At the hybrid DFT (HSE06) level, MnPd$_4$Ag in P-1, #2 (using the MnPd$_4$Cu cell parameters) shows a N(E) within ~0.4 eV of E$_F$ of 0.327 states/eV per atom and a maximum atom-resolved spin moment of 4.385 μB.
According to MS1, MgRuO4 in I41/a has a N(E) within ~0.4 eV of E$_F$ of 0.261 states/eV per atom, a spin polarisation of the electronic states near the Fermi level of 58.83 % and a maximum atom-resolved spin moment of 1.037 μB.
At the DFT (r2SCAN) level, SrPdFeP$_2$ in F222, #22 (using the SrPdFeAs$_2$ cell parameters) shows a N(E) within ~0.4 eV of E$_F$ of 0.427 states/eV per atom and a maximum atom-resolved spin moment of 2.731 μB.
According to BEEF-vdW, AuSnSb in P213 has a N(E) within ~0.4 eV of E$_F$ of 0.508 states/eV per atom.
At the DFT-PBEsol level, TaOsP in Pnma shows a N(E) within ~0.4 eV of E$_F$ of 0.383 states/eV per atom.
According to DFT-PBEsol, Pb$_2$CdSnTe$_4$ in P-1, #2 (remark: doubtful) has a N(E) within ~0.4 eV of E$_F$ of 0.195 states/eV per atom.
According to DFT (r2SCAN), MgTaRuCu in P4$_2$/mmc, #131 has a N(E) within ~0.4 eV of E$_F$ of 0.617 states/eV per atom and an energy per atom referenced to the F-43m atomic arrangement of 20.95 meV/atom.
At the BEEF-vdW level, BaNb$_3$O$_8$ in P2$_1$/m, #11 shows a N(E) within ~0.4 eV of E$_F$ of 0.245 states/eV per atom.
At the DFT (r2SCAN) level, TiPdGe in Pnma, #62 (uniaxial [001] strain of +1%) (remark: doubtful: the average over energy may be far from the value at the Fermi level itself, and can even change the other way) shows a N(E) within ~0.4 eV of E$_F$ of 0.423 states/eV per atom.
According to DFT-PBEsol, CoAlGe in Imma, #74 has a N(E) within ~0.4 eV of E$_F$ of 0.625 states/eV per atom and an energy per atom referenced to the P4/nmm atomic arrangement of -19.33 meV/atom.
At the DFT (r2SCAN) level, In$_7$Zn$_5$ in Pmm2, #25 (using the In$_7$Sn$_5$ cell parameters) (remark: doubtful) shows a N(E) within ~0.4 eV of E$_F$ of 0.429 states/eV per atom.
At the r²SCAN+D3(BJ) level, ordered Ta$_{0.5}$Nb$_{0.5}$S$_2$ in P-3m1, #164 shows a N(E) within ~0.4 eV of E$_F$ of 0.650 states/eV per atom.
At the r²SCAN-L level, MgCd3Ti4Bi4 in Amm2 (remark: doubtful) shows a N(E) within ~0.4 eV of E$_F$ of 0.620 states/eV per atom.
At the BEEF-vdW level, La8Bi2Te4SeS in C2/m shows a N(E) within ~0.4 eV of E$_F$ of 0.733 states/eV per atom.
At the v2-sregTM level, BiAsSe in Pnma shows a N(E) within ~0.4 eV of E$_F$ of 0.088 states/eV per atom.
At the DFT-PBEsol level, Ti3Re8Al in P3m1 (+3% biaxial strain in the (0001) plane) (remark: doubtful: the average over energy may be far from the value at the Fermi level itself, and can even change the other way) shows a N(E) within ~0.4 eV of E$_F$ of 0.851 states/eV per atom.
According to DFT-PBEsol, Ba3CaGe2O9 in P-3m1 has a N(E) within ~0.4 eV of E$_F$ of 0.720 states/eV per atom.
According to BEEF-vdW, CaY$_2$Au$_2$AgIn$_3$ in Ima2, #46 has a N(E) within ~0.4 eV of E$_F$ of 0.483 states/eV per atom.
According to OFR2, MnRh$_2$WO$_8$ in Cmmm, #65 (biaxially strained by -3.6% in the (100) plane) has a N(E) within ~0.4 eV of E$_F$ of 0.364 states/eV per atom, a spin polarisation of the electronic states near the Fermi level of 6.94 % and a maximum atom-resolved spin moment of 2.598 μB.
According to hybrid DFT (HSE06), UWB$_4$ in Cmmm, #65 (biaxially strained by +3% in the (001) plane) has a N(E) within ~0.4 eV of E$_F$ of 0.280 states/eV per atom and a spin polarisation of the electronic states near the Fermi level of -3.21 %.
According to DFT (LDA), ZrMo2SnSe8 in P2/m has a N(E) within ~0.4 eV of E$_F$ of 0.474 states/eV per atom.
According to AM05, VNiSi in Pnma, #62 has a N(E) within ~0.4 eV of E$_F$ of 0.800 states/eV per atom.
According to DFT (r2SCAN), Nb$_3$Fe$_2$Ni in I4/mmm, #139 (using the Hf$_3$Fe$_2$Ni cell parameters) (remark: doubtful) has a N(E) within ~0.4 eV of E$_F$ of 0.959 states/eV per atom, a spin polarisation of the electronic states near the Fermi level of 22.99 % and a maximum atom-resolved spin moment of 2.270 μB.
According to HSE06+D3(BJ), NbMoWReSe$_8$ in Pmm2, #25 (biaxially strained by +1.5% in the (010) plane) has a N(E) within ~0.4 eV of E$_F$ of 0.258 states/eV per atom, a ΔE vs. the undeformed cell of 5.398 meV/atom and an avg. in-plane stress (+ = tension) of 3.086 GPa.